| compound | case | theory | remark | result |
|---|---|---|---|---|
| aqueous cleavage of the Si-Si bond of SiH2(OH)-SiH2BH3⁻ (a cluster model of boron-doped silicon) by F⁻ | explicit solvation by 3 further H2O, 1 mol dm⁻³ etchant, by an associative mechanism | DLPNO-CCSD(T)/CBS//B3LYP-D4 plus ωB97M-V/SMD solvation | this method missed its lab check; the change with temperature is unreliable; continuum solvation is poor at so high a charge | log10 of the per-bond transition state theory rate in s⁻¹ at 80 °C in 1 M etchant -8.2 |
| aqueous oxidation of the Si-C bond of Si(OH)3-CH2SiH3 (a cluster model of SiC or SiCO) by peracetic acid | microsolvated by 3 additional H2O, etchant at 1 M, multistep oxidative route, not the lowest identified | r2SCAN-D4/SMD//B3LYP-D4 | this method missed its lab check | free energy of activation ΔG_act (25 °C, max. rise from reactants or any prior minimum) 94.8 kJ/mol |
| monoclinic (P21/c) HfO2 with Zr on 75% of cation sites, the dopants filling adjacent cation planes in turn, normal to the polar phase's b axis | σ = 0, Zr24Hf8O64 supercell | r2SCAN+rVV10 | - | average AIM (Bader) charge of Zr 2.68 e; average AIM (Bader) charge of Hf 2.72 e; average AIM (Bader) charge of O -1.35 e |
| the gas-phase reaction Pb(OEt)4 → Pb(OH)(OEt)3 + C2H4 | - | ωB97M-V | not checked against measurements | one-step enthalpy of the transition state relative to the reactants at 298 K 245.8 kJ/mol; single-step Gibbs free energy barrier at 298 K and 1 bar 242 kJ/mol; single-step Gibbs free energy barrier at 500 K and 1 bar 240 kJ/mol; single-step Gibbs free energy barrier at 700 K and 1 bar 237 kJ/mol; Δ‡S (one step, 298 K, 1 bar) 13 J/(mol K) |
| a 4-atom Pt cluster on graphene | lowest heaped or upright form | r2SCAN+rVV10 | - | minimum Pt-Pt interatomic distance in the cluster 2.51 Å; min. distance to a surface carbon atom 2.22 Å; Σq_Bader over the cluster atoms 0.15 e; cluster net spin magnetic moment from Hirshfeld analysis 2.0 Bohr magnetons; E_adh, frozen free-cluster reference (positive = bound) 2.18 eV |
| reaction between surface-bound AlF and H that leaves Al and HF adsorbed on the (321) plane of molybdenum | - | RPBE//rev-vdW-DF2 | this method puts whole depositions too far uphill | ΔE of reaction with adsorbates at infinite separation 2.02 eV |
| one N atom replacing one O atom in amorphous In-Ga-Zn oxide (In:Ga:Zn atomic ratio 1:2:1) | O site originally coordinated by Ga (1.84 Å), Zn (1.92 Å) and In (2.10 Å), E_F at the CBM, referenced to ½N2 and ½O2 | HSE06 | a learned potential made the glass; not checked against measurements, and a related check on crystals missed; one site in one model; includes a lasting rearrangement of the glass | defect formation energy E^f[X^q] for q = -1 3.90 eV |
| product complex of the vapor-phase ligand redistribution MoOCl4 + AlH(CH3)2 → MoH(O)Cl3 + Al(CH3)2Cl | S = 0 | PW6B95-D3(BJ)//ωB97X-D3(BJ) | not checked against measurements | enthalpy change from the free reactants at 298 K -186.7 kJ/mol |
| the gas-phase dissociation Ag(MeCp) → Ag + MeCp | - | r2SCAN-D4//ωB97X-D3(BJ) | not checked against measurements | ΔE_diss(0 K) 1.37 eV |
| MFM capacitor at 0 V (ferroelectric: Pca21 Hf0.5Zr0.5O2 (111), both electrodes: V-terminated VN (111)) | 6 cation planes thick, ordered alloy, rock-salt VN strained to fit the film, abrupt single-domain model, polarization counted from cubic fluorite, at the interface that the polarization points away from | r2SCAN+rVV10 | not checked against measurements; the electrode is strained by up to 6.9%; an electrode reconstructed | distance between the film's outermost cation plane and the first electrode plane 2.64 Å; buckling of the first electrode layer 0.34 Å; σ_Bader (electrode half next to the interface) 4.06 e/nm²; mean Bader charge q_Bader of the film's outermost O -1.38 e; maximum vertical offset Δz of the film's O from its outermost cations (positive toward the electrode) 1.26 Å |
| silicon dangling bond with two Si neighbors and one O neighbor, near the interface between Si(001) and Al2O3 | 0.6 Å into the Si from interface 1, the upper (001) face of Si against Al2O3, total charge +1, reaction: Si-H + H on an anion → bare Si + H2 | HISS | one path at one site in one model; the end is hardly a minimum; the same calculation in HSE06 missed its lab check | activation energy for the reverse reaction, E_a,r 0.02 eV; total-energy change from initial to final state 1.35 eV |
| Rh(111) with adsorbed CH3C | - | r2SCAN+rVV10//rev-vdW-DF2 | the same calculation in rev-vdW-DF2 missed its lab check; the slab's lower magnetic state isn't used | formation energy with CH4(g) and H2(g) as reference states 0.91 eV |